Simulation summary

Q: What does PBEsol ΔSCF on r²SCAN+rVV10 geometries give for a surface O atom (bonded to Si, and to Hf of the adsorbate; 0.3 Å below the adsorbate-free surface's top heavy atom) beside the adsorbed product of the step Hf-O-H* + SiH(NMe2)3 → Hf-O-SiH(NMe2)2* + HNMe2 (earlier: HfCl4 binds at O-H and loses Cl as HCl, then H2O replaces the grafted group's Cl with OH, releasing HCl (three times)) on α-cristobalite SiO2(101) with 4.9 single silanols per nm² (coverage 0.61 per nm²) (remark: its lab check passed, but had no case like this; the product may have lower forms)?
A: The BE(O 1s) relative to E_vac of the surface prior to adsorption (single-line experimental calibration) is 536.89 eV and the O 1s BE shift from the substrate signal is -1.05 eV.

Task: estimate the PBEsol ΔSCF on r²SCAN+rVV10 geometries result for a surface O atom (bonded to 3 Al; accepting an H bond from O; 2.9 Å below the adsorbate-free surface's top heavy atom) beside intact adsorbed TiBr4 on amorphous Al2O3 with 7.2 OH per nm² (coverage 0.90 per nm²) (remark: its lab check passed, but had no case like this; one small patch, and a learned potential made the glass; the surface is metastable, as it has a lower form; partly dissociated, with a bond stretched by over 18%; a bond of the surface opens).
Answer: BE(O 1s) relative to E_vac of the surface prior to adsorption (single-line experimental calibration) 536.11 eV and O 1s BE shift from the substrate signal 0.07 eV

Q: What does r²SCAN ΔSCF on r²SCAN+rVV10 geometries give for a surface O atom (bonded to H and 3 Hf; 2.5 Å below the adsorbate-free surface's top heavy atom) beside reacted HCOOH (split into CHO2 (on Hf) and H (on O)) on HfO2 (amorphous, 6.7 surface OH per nm²) (adsorbed at a surface density of 0.84 × 10¹⁴ per cm²) (remark: its lab check passed, but had no case like this; one small patch, and a learned potential made the glass; other products may be lower)?
A: The BE(O 1s) relative to E_vac of the surface prior to adsorption (single-line experimental calibration) is 536.78 eV, the O 1s BE shift from the substrate signal is 2.44 eV, the ΔBE_initial(O 1s) vs. substrate peak is 1.55 eV and the O 1s core-level shift from the substrate line (final-state part only) is 0.89 eV.